1. monoclinic ZrO2 (space group P21/c), Ru on Zr's site, charge +1, spin 3/2, about C1 symmetry, nucleus: Zr with 7 O at 2.05 to 2.33 Å, 3.37 Å from the atom with the most spin: HSE06 (remark: hardly checked against measurements for such a metal; the isotropic part lacks core polarization) anisotropic component (A∥ − A_iso)/2 of the ⁹¹Zr hyperfine tensor -0.63 MHz